DFT results

crystal & space group & system & functional & remark & γ_surf [J m-2] \\
\hline
Co3PtNi2(110) surface & #12 & slab thickness = 9.7 Å & N12 & doubtful: it includes the strain energy of another functional's geometry & 2.56 \\